Q: What does DFT-r2SCAN give for the nearest metal to an H on metal at an O vacancy holding one H (charge -1; with two electrons trapped on metals) in a-In–Ga–Zn–O with cation ratio In:Ga:Zn = 3:2:1 (remark: such values missed their lab check; a learned potential made the glass; most sites may ionize in a larger cell; some sites include a lasting rearrangement of the glass; most sites are probably less stable than at charge +1)?
A: The absolute ⁶⁷Zn C_Q (mean of 4 sites where that metal is Zn) is 16.9 MHz, the ⁶⁷Zn C_Q magnitude (min of 4 Zn sites) is 7.8 MHz, the largest absolute ⁶⁷Zn NQCC (C_Q) of 4 sites with Zn in that position is 29.5 MHz, the 1σ spread in the magnitude of C_Q(⁶⁷Zn) across 4 Zn sites is 9.3 MHz, the magnitude of the ⁷¹Ga quadrupole coupling constant C_Q, averaged over 15 sites where the metal is Ga is 21.6 MHz and the smallest absolute ⁷¹Ga NQCC (C_Q) across 15 sites where that atom is Ga is 10.2 MHz.

Q: What does HSE06 on r2SCAN geometries give for a metal with a share of the trapped electrons at an O vacancy (charge 0) in a-In–Ga–Zn–O with cation ratio In:Ga:Zn = 1:3:6 (remark: such values missed their lab check; a learned potential made the glass; some sites may ionize in a larger cell; some sites include a lasting rearrangement of the glass)?
A: The absolute ⁶⁷Zn C_Q (mean of 24 sites where that metal is Zn) is 22.0 MHz, the ⁶⁷Zn C_Q magnitude (min of 24 Zn sites) is 9.9 MHz, the largest absolute ⁶⁷Zn NQCC (C_Q) of 24 sites with Zn in that position is 51.1 MHz, the 1σ spread in the magnitude of C_Q(⁶⁷Zn) across 24 Zn sites is 10.3 MHz, the magnitude of the ⁷¹Ga quadrupole coupling constant C_Q, averaged over 31 sites where the metal is Ga is 21.0 MHz and the smallest absolute ⁷¹Ga NQCC (C_Q) across 31 sites where that atom is Ga is 5.7 MHz.